Simulation summary

TM predicts that HfTiVTe₆ (P3m1) ((0001)-plane biaxial strain: +1.6%) has a density of electronic states g(E) within roughly 0.2 eV on either side of the Fermi level of 0.575 states/eV per atom, a spin polarization near EF of 44.01 % and a highest spin magnetic moment among all atomic sites of 1.538 μB.

DFT (r2SCAN) predicts that FeCoPt (P6₃/mmc) (under 4.5 GPa pressure) has a density of electronic states g(E) within roughly 0.2 eV on either side of the Fermi level of 0.282 states/eV per atom, a spin polarization near EF of -8.06 % and a highest spin magnetic moment among all atomic sites of 3.067 μB.

rVV10 predicts that Pu₄BiN₃ (Pm-3m) has a density of electronic states g(E) within roughly 0.2 eV on either side of the Fermi level of 2.145 states/eV per atom, a spin polarization near EF of 99.11 % and a highest spin magnetic moment among all atomic sites of 4.702 μB.

DFT (PBEsol) gives W2Ru5Co (Amm2) a density of electronic states g(E) within roughly 0.2 eV on either side of the Fermi level of 0.904 states/eV per atom, a Voigt–Reuss–Hill shear modulus of 180.2 GPa, a Hill Young's modulus EH of 458.2 GPa, an isotropic Poisson ratio (VRH) of 0.271, a longitudinal acoustic velocity (polycrystalline average) of 6.324 km/s and an isotropic aggregate VS of 3.543 km/s.

hybrid DFT (HSE06) predicts that Ta₂MoSe₄Te₂ (P3m1) (biaxially strained by +4.5% in the (0001) plane, cell otherwise fixed) has a density of electronic states g(E) within roughly 0.2 eV on either side of the Fermi level of 0.594 states/eV per atom.

DFT (PBEsol) gives Mn₂Pd₃Ni (C2/m) (-2.4% axial strain in the [010] direction) a density of electronic states g(E) within roughly 0.2 eV on either side of the Fermi level of 0.730 states/eV per atom, a spin polarization near EF of -11.13 %, a highest spin magnetic moment among all atomic sites of 3.702 μB, a strain energy of 2.978 meV per atom and a uniaxial stress (tension positive) of -2.739 GPa.

DFT (PBEsol) gives V₂CrSi₆ (C222) ((100)-plane biaxial strain: +1%) a density of electronic states g(E) within roughly 0.2 eV on either side of the Fermi level of 0.604 states/eV per atom, a strain energy of 3.542 meV per atom and an average in-plane normal stress (+ tensile, − compressive) of 4.645 GPa.

WC gives Ti₃NbC₂N₂ (R-3m) (under 3 GPa pressure) a density of electronic states g(E) within roughly 0.2 eV on either side of the Fermi level of 0.370 states/eV per atom.

DFT (PBEsol) gives Ba4AgAu2Bi (R-3m) a density of electronic states g(E) within roughly 0.2 eV on either side of the Fermi level of 0.616 states/eV per atom.

DFT (PBEsol) predicts that LaYRe₂CSi₂ (Cm) (in the LaYFe₂CSi₂ lattice) has a density of electronic states g(E) within roughly 0.2 eV on either side of the Fermi level of 0.497 states/eV per atom.

DFT (r2SCAN) gives MoReGaC (P-3m1) (in the MoMnGaC lattice) a density of electronic states g(E) within roughly 0.2 eV on either side of the Fermi level of 0.718 states/eV per atom.

DFT (r2SCAN) gives Ca3Mg (Cmcm) (-0.75% uniaxial strain along [001]) a density of electronic states g(E) within roughly 0.2 eV on either side of the Fermi level of 1.065 states/eV per atom and a uniaxial stress (tension positive) of -0.144 GPa.

DFT (PBEsol) gives Ag₇Cu (C2/m) a density of electronic states g(E) within roughly 0.2 eV on either side of the Fermi level of 0.254 states/eV per atom and a relative energy E_rel (reference: P4/mmm structure) of 12.51 meV per atom.

DFT (PBEsol) predicts that Pd3Co4Ru (Cm) has a density of electronic states g(E) within roughly 0.2 eV on either side of the Fermi level of 1.252 states/eV per atom, a spin polarization near EF of -33.92 % and a highest spin magnetic moment among all atomic sites of 1.932 μB.

mBEEF gives Rh₂Pd₃ (R-3m) (+0.8% axial strain in the [1-100] direction) a density of electronic states g(E) within roughly 0.2 eV on either side of the Fermi level of 1.560 states/eV per atom.

hybrid DFT (HSE06) gives ZrVNi2Si4 (P4mm) a density of electronic states g(E) within roughly 0.2 eV on either side of the Fermi level of 0.240 states/eV per atom, a spin polarization near EF of 1.29 % and a highest spin magnetic moment among all atomic sites of 0.473 μB.